r²SCAN gives rhombohedral cobalt chromium sulfide Co₂Cr₉S₁₆ in R3m a D_calc of 3.76 g cm⁻³, an E_hull (compound itself excluded from the hull) of 46 meV per atom, a cohesion energy of 4.19 eV/atom and an electronic DOS g(EF) of 0.10 per eV per atom.
r2SCAN+U+rVV10 gives triclinic Mn₄NBr₅ in P1 a D_calc of 4.22 g cm⁻³ and an E_hull (compound itself excluded from the hull) of 119 meV per atom.
r²SCAN predicts that Sr2YOsO6 in P21/c has a D_calc of 6.63 g cm⁻³, an E_hull (compound itself excluded from the hull) of -58 meV per atom and a cohesion energy of 6.04 eV/atom.
r2SCAN+rVV10 gives tetragonal strontium nickel phosphide SrNi₂P₂ in I4/mmm a D_calc of 5.36 g cm⁻³, an E_hull (compound itself excluded from the hull) of 3 meV per atom, a cohesion energy of 4.65 eV/atom and an electronic DOS g(EF) of 0.58 per eV per atom.
r2SCAN+rVV10 gives Al3H9S2O15 in R3m a D_calc of 2.75 g cm⁻³, an E_hull (compound itself excluded from the hull) of 3 meV per atom and a cohesion energy of 4.62 eV/atom.
r²SCAN gives rhombohedral lutetium nickel silicide Lu₂Ni₁₂Si₅ in R-3m a D_calc of 8.54 g cm⁻³, an E_hull (compound itself excluded from the hull) of 164 meV per atom, a cohesion energy of 5.08 eV/atom and an electronic DOS g(EF) of 0.59 per eV per atom.
r²SCAN gives LiCu2P in P-3m1 a D_calc of 5.29 g cm⁻³, an E_hull (compound itself excluded from the hull) of 45 meV per atom, a cohesion energy of 3.52 eV/atom and an electronic DOS g(EF) of 0.10 per eV per atom.
r²SCAN predicts that tetragonal magnesium cobalt oxide Mg₄CoO₅ in I4/m has a D_calc of 4.22 g cm⁻³, an E_hull (compound itself excluded from the hull) of 26 meV per atom and a cohesion energy of 5.17 eV/atom.
r2SCAN+rVV10 predicts that CsCrTe2 in R-3m has a D_calc of 5.68 g cm⁻³, an E_hull (compound itself excluded from the hull) of -11 meV per atom and a cohesion energy of 3.18 eV/atom.
r2SCAN+rVV10 predicts that TiRuP in Pnma has a D_calc of 7.32 g cm⁻³, an E_hull (compound itself excluded from the hull) of -79 meV per atom, a cohesion energy of 6.18 eV/atom and an electronic DOS g(EF) of 0.72 per eV per atom.
PBE predicts that orthorhombic tantalum iridium silicide TaIrSi in Pnma (NM calculation) has a D_calc of 14.88 g cm⁻³, a cohesion energy of 7.49 eV/atom and an electronic DOS g(EF) of 0.20 per eV per atom.
r2SCAN+U gives K2Mn3V2O8(OH)2 in C2/m a D_calc of 3.48 g cm⁻³.
r2SCAN+rVV10 predicts that AcSn2Br7 in P21 has a D_calc of 5.37 g cm⁻³ and a cohesion energy of 3.56 eV/atom.
r²SCAN predicts that cubic strontium rhenium oxide SrReO₃ in Pm-3m has a D_calc of 8.49 g cm⁻³, an E_hull (compound itself excluded from the hull) of 64 meV per atom and a cohesion energy of 5.84 eV/atom.
r2SCAN+U+rVV10 gives monoclinic manganese molybdenum bromide Mn₂MoBr₇ in P2/c a D_calc of 3.93 g cm⁻³ and an E_hull (compound itself excluded from the hull) of 40 meV per atom.
PBE gives KCrS2 in R-3m a D_calc of 3.12 g cm⁻³ and a cohesion energy of 3.73 eV/atom.
r²SCAN predicts that Li5AsSe in P4/mmm has a D_calc of 2.81 g cm⁻³, an E_hull (compound itself excluded from the hull) of 46 meV per atom and a cohesion energy of 2.93 eV/atom.
r²SCAN predicts that rhombohedral barium europium tantalum oxide Ba₂EuTaO₆ in R-3 has a D_calc of 7.56 g cm⁻³, an E_hull (compound itself excluded from the hull) of -59 meV per atom and a cohesion energy of 6.39 eV/atom.
r2SCAN+rVV10 predicts that monoclinic AlPO₄·2H₂O in P2₁/c has a D_calc of 2.56 g cm⁻³, an E_hull (compound itself excluded from the hull) of -13 meV per atom and a cohesion energy of 4.82 eV/atom. When it is measured, the density is 2.54 g/cm³ (metavariscite).
r²SCAN predicts that triclinic RhGe₃BAs₄ in P1 has a D_calc of 6.34 g cm⁻³, an E_hull (compound itself excluded from the hull) of 48 meV per atom and a cohesion energy of 4.07 eV/atom.
r²SCAN gives L10 TaIr a D_calc of 19.58 g cm⁻³, a cohesion energy of 8.19 eV/atom and an electronic DOS g(EF) of 0.68 per eV per atom.
r²SCAN gives rhombohedral BSe in R-3m a D_calc of 4.35 g cm⁻³ and a cohesion energy of 4.58 eV/atom.
r²SCAN gives monoclinic lithium thallium cobalt sulfide LiTlCoS₂ in P2₁/c a D_calc of 5.34 g cm⁻³, an E_hull (compound itself excluded from the hull) of 33 meV per atom and a cohesion energy of 3.61 eV/atom.
r2SCAN+U predicts that Rb2CrO3 in Cmcm has a D_calc of 3.77 g cm⁻³ and an E_hull (compound itself excluded from the hull) of 51 meV per atom.